{"compound": "GaAl₂P₃", "space_group": "Immm, no. 71", "method": "DFT (PBEsol)", "volume per atom [Å³/atom]": 16.2}
{"compound": "CuPd₂Al₄", "space_group": "Cmmm, no. 65", "method": "r2SCAN+SOC", "volume per atom [Å³/atom]": 15.0}
{"compound": "Y₃Ag₂Al", "space_group": "P4/mmm, no. 123", "method": "r2SCAN meta-GGA", "volume per atom [Å³/atom]": 23.7}
{"compound": "YAlO₂S", "space_group": "P4mm, no. 99", "method": "BEEF-vdW", "volume per atom [Å³/atom]": 14.9}
{"compound": "ScZr₂N₃", "space_group": "P3̄m1, no. 164", "method": "HSE06 hybrid DFT", "volume per atom [Å³/atom]": 11.7}
{"compound": "LaYV₂O₈", "space_group": "I4̄m2, no. 119", "method": "r2SCAN+SOC", "volume per atom [Å³/atom]": 14.2}
{"compound": "Ag₅Al", "space_group": "P4/mmm, no. 123", "system": "3 GPa", "method": "WC", "volume per atom [Å³/atom]": 16.0}
{"compound": "BeZnSe₂", "space_group": "P4̄m2, no. 115", "method": "r2SCAN+D3(BJ)", "volume per atom [Å³/atom]": 19.5}
{"compound": "SnPb₅C₄Ge₂", "space_group": "P1, no. 1", "method": "DFT (PBEsol)", "volume per atom [Å³/atom]": 21.8}
{"compound": "Y₃AlN₄", "space_group": "R3m, no. 160", "method": "r2SCAN meta-GGA", "volume per atom [Å³/atom]": 16.3}
{"compound": "Ni₂AuSi", "space_group": "P4/mmm, no. 123", "method": "r2SCAN meta-GGA", "volume per atom [Å³/atom]": 12.4}
{"compound": "BaMg₄Pb₂Si", "space_group": "P4/mmm, no. 123", "method": "DFT (PBEsol)", "volume per atom [Å³/atom]": 26.7}